First-principles data

Compound, Space group, System, Theory, Remark, Result
As1 W1, Pnma, lattice parameters set to WP values, HSE06 hybrid DFT, -, incompressibility 352 GPa
C6H4F8N2O6, P-1, at 1 GPa, rVV10, doubtful, hole conductivity effective mass (directional harmonic mean) 5.825 mₑ
Ge1 Li2 Lu2 Pd2 Si1, R3m, -, DFT-LDA, -, hole conductivity effective mass (directional harmonic mean) 0.236 mₑ
Ge2 Nb1 Si2 W1, C2/m, -1.6% biaxial strain parallel to (001), DFT (PBEsol), -, volume per atom 14.3 Å³/atom
Co1 Fe1 Ge1 Ti1, F-43m, -, MACE-MPA-0 (machine-learned potential), -, heat of formation -0.48 eV atom⁻¹
C15 ZrCr2, Fd-3m, -, LAK, -, DOS within ~0.2 eV of EF 0.571 states/eV per atom
Cu3 Mo1 Ni3 Ru1, Aem2, -, HSE06 hybrid DFT, doubtful: it includes the strain energy of another functional's geometry, energy relative to the Pmm2 ordering -63.05 meV/atom
Al1 Ga1 S1 Se2, Cc, -, DFT (PBEsol), -, heat of formation -0.73 eV atom⁻¹
Mn2 Np1 Si2, I4/mmm, -, PET-OMat-S (machine-learned potential), doubtful: it relaxed to a cell whose proportions differ from the given one's by over 8%, volume per atom 15.1 Å³/atom
AuSnSb, P4222, -, optPBE-vdW, -, heat of formation -0.01 eV atom⁻¹
Cu2 S3 Se1 Sn1 Zn1, Cc, -, r2SCAN meta-GGA, -, ⟨d⟩ from the Zn site to its 4 NNs 2.396 Å
Be2ZnHg5S8, C2, -, HSE06 hybrid DFT, -, ⟨d⟩ from the Hg site to its 4 NNs 2.557 Å